Formula & Functional & Remark & Result \\
\hline
Ag_Se defect in a free-standing 2H-MoSe$_2$ monolayer & r2SCAN+rVV10 & not checked against measurements & formation energy when neutral (from fcc Ag and solid Se) 3.28 eV \\
N on S's site in free-standing monolayer WS2 (2H) under 2% biaxial tension & hybrid DFT (HSE06) & not checked against measurements & ΔH$_f$ of the neutral defect from N$_2$ gas and α-S 2.19 eV \\
Ge_Se defect in a free-standing 2H-WSe$_2$ monolayer & r2SCAN+rVV10 & a lower bound, as the guest's own compounds aren't counted; not checked against measurements & E$_{form}$ of the neutral defect, W-rich, Ge reference: diamond-structure bulk 2.49 eV; E$_{form}$ of the neutral defect, Se-rich, Ge reference: diamond-structure bulk 3.30 eV \\
I_S defect in a free-standing 2H-MoS$_2$ monolayer & rev-vdW-DF2 & a lower bound, as the guest's own compounds aren't counted; not checked against measurements & zero-charge defect formation energy, molybdenum-rich growth conditions, solid I as reference phase 1.02 eV; zero-charge defect formation energy, sulfur-rich growth conditions, solid I as reference phase 2.36 eV \\